{"compound": "SiO2 (101) [P41212]/rhombohedral MnTiO3 (0001) junction", "method": "r²SCAN+rVV10", "work of interfacial separation [J m-2]": 1.25, "shortest nearest-neighbour distance across the interface [Å]": 1.79, "interfacial dipole energy [eV]": 3.65}
{"compound": "P63/mmc Zr(10-10) on P-31m Ta2N(10-10)", "method": "r²SCAN+rVV10", "work of interfacial separation [J m-2]": 4.72, "shortest nearest-neighbour distance across the interface [Å]": 2.14, "Φ(film) − Φ(substrate) [eV]": -0.34}
{"compound": "tetragonal WB (001)/tetragonal Hf5Te4 (110) junction", "method": "r²SCAN+rVV10", "work of interfacial separation [J m-2]": 1.90, "shortest nearest-neighbour distance across the interface [Å]": 2.47, "Φ(film) − Φ(substrate) [eV]": 1.13}
{"compound": "orthorhombic RuGa2 (111)/mullite-type Bi2Al4O9 (010) junction", "method": "r²SCAN+rVV10", "work of interfacial separation [J m-2]": 0.65, "shortest nearest-neighbour distance across the interface [Å]": 1.92, "interfacial dipole energy [eV]": 0.66}
{"compound": "bcc Mo (110)/orthorhombic YF3 (010) junction", "method": "r²SCAN+rVV10", "remark": "this method failed a lab check: work of separation", "work of interfacial separation [J m-2]": 0.81}
{"compound": "cubic ZnGa2O4 (110)/orthorhombic Ag2SO4 (011) junction", "method": "r²SCAN+rVV10", "work of interfacial separation [J m-2]": 1.33, "shortest nearest-neighbour distance across the interface [Å]": 2.01, "interfacial dipole energy [eV]": 0.82}
{"compound": "Ia-3d Gd3Ga5O12(110) on Fm-3m PbSe(110)", "method": "r²SCAN+rVV10", "work of interfacial separation [J m-2]": 1.25, "shortest nearest-neighbour distance across the interface [Å]": 2.23, "interfacial dipole energy [eV]": -1.22}
{"compound": "P6/mmm YSi2(10-11) on P4/mmm TaRu(111)", "method": "r²SCAN+rVV10", "work of interfacial separation [J m-2]": 3.85, "shortest nearest-neighbour distance across the interface [Å]": 2.34, "Φ(film) − Φ(substrate) [eV]": -0.46}